DFT results

crystal & space group & case & theory & electronic density of states near the Fermi level (within about 0.4 eV) [states/eV per atom] \\
\hline
Ti$_3$Nb$_2$N$_5$ & C2/m & C$_{\mathrm{N}}$ center (site 3 of 3), 1 in 15 & vdW-DF-cx & 0.407 \\
ZrTaTe$_4$ & P$\bar{3}$m1 & Br$_{\mathrm{Te}}$ center (next to 3 Zr), 25% Br & rev-vdW-DF2 & 0.541 \\